Calculated properties

- C-type yttrium(III) oxide, complex of nitrogen substituting for oxygen and an yttrium vacancy, charge state 0, S = 1, Y site with 6 O neighbors at 2.28 Å on average, approximate C1 symmetry: PBEsol on HSE06 geometries total spin population on the N atoms 1.27 electrons, total spin population on the O atoms 0.65 electrons, total spin population on the Y atoms 0.08 electrons